Simulation summary

We ran LAK on r2SCAN geometries on an O atom (bonded to 1 In, 1 Ga and 2 Zn at 1.82 to 2.31 Å) in amorphous InGaZnO4 (cooled at 3 K/ps) (defect-free, quenched sample 5) (remark: such values missed their lab check; a learned potential made the glass) and found that its quadrupole coupling C_Q of ¹⁷O is 3.21 MHz.